Computed values

We ran r²SCAN on La3Zn8Al3 intermetallic in Immm, No. 71 and found that its states at the Fermi level per eV per atom of its element (La 5d) is 1.24, its states at the Fermi level per eV per atom of its element (La 4f) is 0.096, its states at the Fermi level per eV per atom of its element (Zn 3d) is 0.013 and its states at the Fermi level per eV per atom of its element (Al 3p) is 0.37.

We ran r2SCAN+rVV10 on thallium lead selenide (Tl4PbSe3) in I4/mcm, No. 140 and found that its mean Bader charge (Tl) is 0.45 e, its mean Bader charge (Pb) is 0.90 e and its mean Bader charge (Se) is -0.90 e.

We ran r²SCAN on Fe5Al4 in I4/mmm and found that its width of hyperbolic range is 0.00 eV and its mean interband ε2 from 800 to 2500 nm is 40.

When β1-ThK2F6 is calculated with r²SCAN, the electron density of states mass is 4.6 m_e, the effective density of conduction states at 300 K is 2.5e+20 per cm³, the distance to the next conduction band is 0.40 eV, the hole mass is 8.4 m_e, the hole density of states mass is 19 m_e and the effective density of valence states at 300 K is 2.2e+21 per cm³.

We ran r²SCAN on ScNi2Zn10 intermetallic in Cmcm, No. 63 and found that its mean Bader basin volume (Sc) is 12.0 Å³, its mean Bader basin volume (Ni) is 13.4 Å³ and its mean Bader basin volume (Zn) is 14.3 Å³.

When Sr2MgIr2 intermetallic in Immm, No. 71 is calculated with r²SCAN (remark: metallic, and in good metals electrons carry most of the heat), the bulk over shear modulus is 2.64, the longitudinal sound speed is 3.58 km/s, the transverse sound speed is 1.79 km/s, the mean sound speed is 2.01 km/s, the Debye temperature is 208 K and the minimum lattice thermal conductivity is 0.48 W/(m K).

We ran HSE06 on strontium rhodium oxide (SrRh2O4) in Pmmn, No. 59 and found that its calculated least direct gap is 3.21 eV and its calculated band gap with spin-orbit coupling is 3.17 eV.

When Cs4IBr3 in Cmmm is calculated with r2SCAN+rVV10, the energy above hull is 48 meV/atom, the cohesive energy is 3.07 eV/atom, the density is 3.77 g/cm³ and the formation energy with spin-orbit coupling is -1.943 eV/atom.